DFT results

According to RPBE//r2SCAN+rVV10, the etch step *Zn + *SH + HI(g) → *Zn-I + H2S(g) (HI turning SH into H2S) on cubic (zinc-blende) ZnS(110) with one H₂S per top Zn, 1/3 dissociated as SH + H (lateral cell area of 1.22 nm²) (remark: not checked against measurements; includes a rearrangement after desorption) has a desorption energy of the gaseous reaction product of -0.96 eV.
At the r2SCAN+rVV10 level, the etch step (*O)3Si(OH) + H2O(g) + H2O(g) → (*O)2Si(OH)2 + *OH + H2O(g) (H2O breaking the Si-O back bond, with a second H2O as the proton's relay) on α-quartz SiO₂(101̄0) with 7.6 vicinal silanols per nm² (periodic slab with a lateral area of 1.31 nm²) (remark: not checked against measurements; a better way to the gas may need less) shows an energy required to desorb the volatile reaction product of 0.81 eV.
At the r2SCAN+rVV10 level, the etch step *Ru + *OH + HCl(g) → *Ru-Cl + H2O(g) (HCl turning OH into H2O; once the site has reacted with 1 HCl) on adsorbate-free RuO₂(110) (lateral cell area of 1.18 nm²) (remark: not checked against measurements; a better way to the gas may need less; r2SCAN+rVV10's magnetism here may be an artefact) shows a desorption energy of the gaseous reaction product of 2.48 eV.
At the HSE06-D3(BJ)//r2SCAN+rVV10 level, the etch step (*Si)SiI3 + HI(g) → *SiH + SiI4(g) (HI breaking the last Si-Si back bond; once the site has reacted with 2 HI) on Si(111) surface with each topmost Si atom bonded to one H atom (periodic slab with a lateral area of 1.15 nm²) (remark: not checked against measurements; a better way to the gas may need less; may include the relief of strain in an etched pit; other bonds change too; the product probably lies well above its usual form) shows an energy required to desorb the volatile reaction product of 0.83 eV.
According to ωB97M-V//r2SCAN+rVV10, the ligand transfer F* + SiF3Cl → Cl* + SiF4, which hands Cl to a top Ga atom (originally bonded to 3 F and 2 O) on fluorinated beta-Ga₂O₃(010), 11.6 F/nm² (lateral cell area of 1.37 nm²) (remark: not checked against measurements; includes a rearrangement after desorption; the ligand ends on another atom; the surface is metastable, as it has a lower form) has a desorption energy of the gaseous reaction product of -0.29 eV.